Calculated properties

Within r2SCAN+rVV10, the reaction SiH2(g) + H* → SiH3* (insertion in a surface bond) at a surface Si atom on H-covered Si(001)-2×1, with one P atom just under the site (2.36 nm² cell) is found to have a length of the new Si-Si bond in the product of 2.34 Å and a length of the new Si-H bond in the product of 1.48 Å.
Within r2SCAN+rVV10, the reaction SiH2Cl2(g) → SiH2Cl* + Cl* (dissociative adsorption) at two neighbouring atoms of a step's edge (bare Si and bare Si) on otherwise H-covered 4H-SiC(000-1) with bilayer steps (2.62 nm² cell) is found to have a length of the new Si-Si bond in the product of 2.40 Å and a length of the new Cl-Si bond in the product of 2.11 Å.
Within r2SCAN+rVV10, the reaction SiH2Cl2(g) → SiHCl2* + H* (dissociative adsorption) at two neighbouring top atoms (bare Si and bare Si) on otherwise hydrogen-covered silicon (111) surface (1.15 nm² cell) is found to have a length of the new Si-Si bond in the product of 2.34 Å and a length of the new H-Si bond in the product of 1.49 Å.
The reaction Si2H6(g) → Si2H5* + H* (dissociative adsorption) at the two atoms of one dimer (bare Si and bare Si) on clean, fully strained Si0.5Ge0.5(001)-2×1, lattice-matched in plane to Si (strain −2.0%) (2.36 nm² cell) was studied in r2SCAN+rVV10 (remark: one random arrangement of the alloy), where its length of the new Si-Si bond in the product equals 2.34 Å and its length of the new H-Si bond in the product equals 1.49 Å.